Calculated properties

clean m-HfO2(001), surface Hf atom (bonded to 4 O, and to 2 F of the adsorbate; 0.9 Å below the adsorbate-free surface's top heavy atom) beside reacted NF3 (split into N (on O) and 3 × F (on Hf)), coverage 0.95 × 10¹⁴ cm⁻² by HSE06 ΔSCF on r2SCAN+rVV10 geometries (remark: its lab check passed, but had no case like this; the surface is metastable, as it has a lower form; other products may be lower; less sure for a transition metal in a compound) -> core-level Hf 4f7/2 binding-energy shift (relative to the substrate's own line) 0.32 eV